1. trigonal Cd₃SeTe₂ [P3m1]: PBEsol atomic volume 32.3 Å3/atom
2. NaNbO2S [P4/mmm], at 20 GPa: BLYP harmonic average of the effective mass of holes over crystal directions 0.199 mₑ
3. cubic perovskite CsCaF3 [Pm-3m]: LDA static dielectric constant ε0 9.1
4. trigonal SeTe₃W₂ [P3m1], at 6 GPa: r²SCAN+rVV10 atomic volume 22.0 Å3/atom
5. tetragonal BaO₆PbRu₂ [I4̄2m]: r²SCAN net spin moment 0.41 μB per atom
6. monoclinic PdRuSi₂ [P2₁]: PET-OMat-S (machine-learned potential) bulk modulus K 196 GPa
7. monoclinic HgSe₄Zn₃ [Pm]: PBEsol calculated direct band gap 0.402 eV
8. monoclinic Ge₃Si₃Sn₂ [Cm]: r²SCAN (remark: doubtful: it includes the strain energy of another functional's geometry) formation energy per atom 0.08 eV per atom
9. monoclinic Cr₂N₅Ti₃ [C2/m]: PBEsol atomic volume 9.0 Å3/atom
10. Sc2GaBi3 [P-6m2]: PET-OMat-S (machine-learned potential) formation energy per atom -0.28 eV per atom
11. trigonal Al₂AsInP₂ [P3m1], shear strain of +2.25% between the [11̄00] and [112̄0] directions: PBE me* 0.36 mₑ
12. monoclinic Cd₃In₂O₈Sn [Cm]: mBJ harmonic average of the effective mass of holes over crystal directions 4.934 mₑ